First-principles data

With r²SCAN shifted to the HSE06 gap with spin–orbit coupling, we obtain for BiAgCaF6 (No. 102) a long-wavelength limit of the optical refractive index n_∞ of 1.60, a high-frequency dielectric constant of 2.57, a n(589 nm) of 1.63, a long-wavelength Δn of 0.039, a birefringence at 589 nm of 0.041 and an Abbe number V_d of 36.
Calculations on Pt4MnLa2Ge3 (No. 115) with r2SCAN meta-GGA yield an electronic DOS at the Fermi energy of 0.43 per eV per atom.